Calculated properties

wurtzite GaN (space group P63mc), Zn on Ga's site / the study of a defect (r²SCAN, against HSE06's band edges, with one trapped carrier's self-interaction removed) / ΔEf of the defect at midgap under optimal growth conditions for its formation: 1.54 eV
(011)-oriented orthorhombic HfMoN2 surface (space group Pnma, No. 62) / r²SCAN / work function φ: 2.89 eV
orthorhombic Ga3NO3 (space group Imm2, No. 44) / HSE / calculated minimum direct energy gap: 2.41 eV / calculated band gap with SOC: 2.41 eV
(111)-oriented tetragonal CuPt2Ti surface (space group P4/mmm, No. 123) / r²SCAN+rVV10 / surface energy σ: 1.82 J/m^2
monoclinic Ga3InN4 (space group Cm, No. 8), Mo replacing Ga / the study of a defect (r²SCAN, against HSE06's band edges) / ΔEf of the defect at midgap under optimal growth conditions for its formation: 0.76 eV / formation energy of the defect on its preferred site (Fermi level at midgap, most favourable chemical potentials): 0.76 eV
monoclinic Ba5Ge2N6 (space group C2/c, No. 15), Cr replacing Ge / r²SCAN, against HSE06's band edges / depth of the defect's deepest level from the nearer band edge: 0.83 eV
monoclinic Mo15Se19Tl3 (space group P2_1/m, No. 11) / r²SCAN / net magnetization: 0.00 μB/atom
orthorhombic Cu2Ge3Hf3 (space group Cmcm, No. 63) / r²SCAN / enthalpy of formation: -0.56 eV atom⁻¹
tetragonal Al6Ca4CrO16 (space group I-4, No. 82) / HSE / mean atomic volume: 14.9 Å³/atom
(111)-oriented cubic Co7InN2 surface (space group Fm-3m, No. 225) / r²SCAN / surface energy σ: 1.61 J/m^2
(111)-oriented tetragonal HRbS surface (space group I4/m, No. 87) / r²SCAN+rVV10 / surface energy σ: 0.31 J/m^2
Bi16HfO19(SO3)7 (space group P1) / HSE / enthalpy of formation: -1.27 eV atom⁻¹
(111)-oriented cubic As5Se8 surface (space group F-43m, No. 216) / r²SCAN+rVV10 / surface energy σ: 0.27 J/m^2
Y6CoBi2 (space group Imm2) / r²SCAN / mean atomic volume: 28.2 Å³/atom
Sc2Sn3O9 (space group P63/mcm) / r²SCAN / crystal density: 4.98 g/cm3 / formation energy ΔEcp relative to the most competing phases: 335 meV per atom / crystal binding energy relative to isolated atoms: 5.34 eV atom⁻¹
monoclinic Mg3O4Zn (space group Cm, No. 8) / r²SCAN / B0: 130 GPa